## AlCrMoO6 in P42nm
r2SCAN+U shifted to the HSE06 gap results
calculated optical absorption onset relative to E$_{g}$: 0.06 eV
lowest photon energy with direct absorption coefficient α$_{dir}$ ≥ 10 μm⁻¹: 3.02 eV
α at 589 nm (direct transitions only): 0.00 per μm
ideal solar conversion efficiency of a 0.5 micron thick PV cell without phonon-assisted absorption: 15.4 %

## monoclinic C$_{7}$H$_{6}$BrNO in P2$_{1}$/c, no. 14
r2SCAN+rVV10 results
occupation n_2p per C atom: 2.8
occupied C 2p band centre relative to the VBM: -4.76 eV
occupation n_1s per H atom: 0.7
occupied H 1s band centre relative to the VBM: -5.97 eV
occupation n_2p per O atom: 4.5
occupied O 2p band centre relative to the VBM: -4.57 eV

## Na2Cu2S3 in C2/m
r2SCAN results
formation enthalpy: -0.72 eV per atom

## tetragonal RbTl$_{2}$HgBr$_{5}$ in I4/mcm, no. 140
r2SCAN+rVV10 results
occupied Hg 5d band centre relative to the VBM: -6.33 eV
occupation n_4p per Br atom: 5.5
occupied Br 4p band centre relative to the VBM: -1.76 eV